formula, case, method, remark, result
freestanding (100)-oriented nonpolar Pbcn ZrO2 thin film with a thickness of 6 cation layers, "indices defined for lattice constants 5.0, 5.6, 5.2 Å, nothing adsorbed", one-shot HSE06 on r2SCAN+rVV10 orbitals and geometries, not checked against measurements; the Pbcn crystal isn't quite a minimum; it may have no barrier to the lower form; only metastable; the k-mesh can miss a band edge, ionization energy of the surface with the higher vacuum level 7.82 eV; lower of the two faces' vacuum levels minus the valence band edge energy 7.80 eV; electron affinity χ on the side with the higher vacuum level 3.02 eV; electron affinity E_ea of the termination with the lower vacuum energy 2.99 eV; computed energy band gap (counting any surface states) 4.80 eV
free-standing (001) slab of monoclinic (P21/c) HfO2 with 2 cation layers, each surface carrying 2 added H2O per 26 Å², HSE06 on r2SCAN+rVV10 geometries, not checked against measurements; sensitive to the arrangement of H; the k-mesh can miss a band edge, ionization energy averaged over both surfaces 7.19 eV; EA (average of both surfaces) 1.12 eV; computed energy band gap (counting any surface states) 6.08 eV
isolated slab with 4 metal-atom layers built from bulk ferroelectric Pca21 Hf0.5Zr0.5O2 in the (010) orientation, "polar axis along c, alternating Hf and Zr planes, 2 H2O adsorbed per 27 Å² surface cell on each side", one-shot HSE06 on r2SCAN+rVV10 orbitals and geometries, not checked against measurements; sensitive to the arrangement of H; the k-mesh can miss a band edge, ionization energy averaged over both surfaces 7.88 eV; EA (average of both surfaces) 1.93 eV; computed energy band gap (counting any surface states) 5.95 eV